When Cs2Te5 (Cmcm) is calculated with r²SCAN, the magnetic moment per atom is 0.0 μB/atom. When hexagonal KO6P2Sc (P6_3/mmc) is calculated with r²SCAN, the magnetic moment per atom is 0.0 μB/atom. We ran r2SCAN+rVV10 on orthorhombic AlF6H3MgO (Ima2) and found that its magnetic moment per atom is 0.0 μB/atom. We ran r2SCAN+U on monoclinic FeNa2NiO4 (P2/m) (remark: the magnetic order is undecided) and found that its magnetic moment per atom is 0.8 μB/atom. We ran PBE on tetragonal Hf3Te2 (I4/mmm) and found that its magnetic moment per atom is 0.0 μB/atom. We ran r²SCAN on cubic H12K4LiMg3 (Im-3m) and found that its magnetic moment per atom is 0.0 μB/atom. We ran r2SCAN+U on monoclinic CuFeInO4 (Cm) and found that its magnetic moment per atom is 0.0 μB/atom. When triclinic BiBr4Te2 (P-1) is calculated with r2SCAN+D4, the magnetic moment per atom is 0.0 μB/atom. When tetragonal AlFe2Re (P4/mmm) is calculated with r²SCAN, the magnetic moment per atom is 0.0 μB/atom. When Fe2O2Br (Immm) is calculated with r2SCAN+rVV10, the magnetic moment per atom is 0.0 μB/atom. When alpha-AlF3 (R-3c) is calculated with HSE06, the magnetic moment per atom is 0.0 μB/atom. When triclinic Ag2I6RbTl (P1) is calculated with r2SCAN+rVV10, the magnetic moment per atom is 0.0 μB/atom.